First-principles data

4H-carborundum, Sc$_{Si}$–v$_{C}$ complex, on the hexagonal site of C and the quasi-cubic site of Si, net spin 0 μB at charge +1 and 1 μB at charge 0 | HISS | mass-weighted lattice relaxation ΔQ between the +1 and 0 charge states: 1.45 amu^½ Å | maximum atomic displacement between charge states +1 and 0: 0.13 Å
diamond cubic elemental silicon, Zn$_{Si}$–O$_{i}$ complex, net spin 0 μB at charge 0 and 1 μB at charge -1, in a metastable form at charge 0 | HSE | mass-weighted lattice relaxation ΔQ between the 0 and -1 charge states: 4.14 amu^½ Å | maximum atomic displacement between charge states 0 and -1: 0.32 Å
hexagonal La2O3 (space group P-3m1), Fe on La's site, net spin 7 μB at charge +2 and 6 μB at charge +1 | HISS | mass-weighted lattice relaxation ΔQ between the +2 and +1 charge states: 5.22 amu^½ Å | maximum atomic displacement between charge states +2 and +1: 0.59 Å
monoclinic hafnium dioxide, W$_{i}$, net spin 1 μB at charge +3 and 0 μB at charge +2 | HISS | mass-weighted lattice relaxation ΔQ between the +3 and +2 charge states: 2.60 amu^½ Å | maximum atomic displacement between charge states +3 and +2: 0.10 Å
β-gallia (space group C2/m, monoclinic), Li$_{Ga}$–v$_{O}$ complex, on the Ga site with 4 O neighbours at a mean 1.84 Å and the O site with 3 Ga neighbours at a mean 1.91 Å, net spin 2 μB at charge +2 and 1 μB at charge +1 | HISS | mass-weighted lattice relaxation ΔQ between the +2 and +1 charge states: 2.67 amu^½ Å | maximum atomic displacement between charge states +2 and +1: 0.18 Å
sapphire (aluminium oxide), Ga$_{Al}$–v$_{O}$ complex, net spin 0 μB at charge 0 and 1 μB at charge -1 | HSE | mass-weighted lattice relaxation ΔQ between the 0 and -1 charge states: 2.79 amu^½ Å | maximum atomic displacement between charge states 0 and -1: 0.26 Å
3C-gallium(III) phosphide, As$_{Ga}$, net spin 0 μB at charge 0 and 1 μB at charge -1 | r²SCAN | mass-weighted lattice relaxation ΔQ between the 0 and -1 charge states: 4.85 amu^½ Å | maximum atomic displacement between charge states 0 and -1: 0.51 Å